Calculations on NiHfS2 (P3m1, No. 156) (temperature: 600, doping: 21) with scattering in proportion to the density of states in r2SCAN with spin-orbit coupling yield a thermopower at 600 K for electron doping of 10²¹ cm⁻³ in the DOS scattering model of -78 μV K⁻¹ and a thermoelectric power for 10²¹ holes/cm³ at 600 K assuming a relaxation time inversely proportional to the density of states of -18 μV K⁻¹.

Calculations on YAlH6 (R-3m) (temperature: 600, doping: 21) with scattering in proportion to the density of states in r2SCAN with spin-orbit coupling yield a thermopower at 600 K for electron doping of 10²¹ cm⁻³ in the DOS scattering model of -37 μV K⁻¹ and a thermoelectric power for 10²¹ holes/cm³ at 600 K assuming a relaxation time inversely proportional to the density of states of 85 μV K⁻¹.

Calculations on Sr2GaNbO6 (I4/m, No. 87) (temperature: 600, bands: hse06, doping: 21) with Boltzmann transport with scattering in proportion to the density of states (r2SCAN's bands fitted to HSE06's, with spin-orbit coupling) yield a thermopower at 600 K for electron doping of 10²¹ cm⁻³ in the DOS scattering model of -133 μV K⁻¹ and a thermoelectric power for 10²¹ holes/cm³ at 600 K assuming a relaxation time inversely proportional to the density of states of 174 μV K⁻¹.

Calculations on dipotassium diselenide (P63/mmc, No. 194) (temperature: 600, doping: 21) with scattering in proportion to the density of states in r2SCAN with spin-orbit coupling yield a thermopower at 600 K for electron doping of 10²¹ cm⁻³ in the DOS scattering model of -13 μV K⁻¹ and a thermoelectric power for 10²¹ holes/cm³ at 600 K assuming a relaxation time inversely proportional to the density of states of 13 μV K⁻¹.